First-principles data

Q: What does r2SCAN give for a Sc_Hf-W_Hf pair in ordered Hf0.5Zr0.5O2 (Pc) (+1 charge state, polar o-phase, Hf and Zr ordered on alternate (001) planes)?
A: The Bader charge on a single O atom at 4.0 Å from the defect centre is -1.33 e.

Q: What does r2SCAN give for an O atom (bonded to 1 Nb at 1.98 Å and 3 Ru at 2.14 to 2.20 Å; bonded to the added Nb; 1.5 Å outside the electrode's outer plane) at Nb on Si's site (2.5 Å into the amorphous SiO2 from the electrode's outer plane) in a stack of a-SiO2 between two Ru(0001) contacts (1.1 extra O/nm²) (remark: one small model of the interface)?
A: The Bader atomic charge Q_B(O) in the electronic ground state is -1.09 e.

Task: estimate the r2SCAN result for Li on Mg's site next to a vacancy of O in MgO (Fm-3m) (charge +1, atom: O with 5 Mg at 2.03 to 2.13 Å and 1 Li at 2.15 Å, 2.1 Å from the defect).
Answer: ground-state partial charge on oxygen from Bader analysis -1.66 e and defect-induced change in the Bader charge on oxygen 0.01 e

Q: What does r2SCAN on r2SCAN+rVV10 geometries give for an O atom (bonded to H and C; donating an H bond to O) of intact adsorbed EtCOOH on clean anatase TiO2(101) (coverage 0.86 × 10¹⁴ cm⁻²)?
A: The Bader effective charge of oxygen in the ground state is -1.25 e, the Bader charge on O in the core-hole state, including the charge of the hole is -0.74 e and the ΔN_Bader of the adsorbate (core-hole state minus ground state, overestimates charge transfer) is 0.18.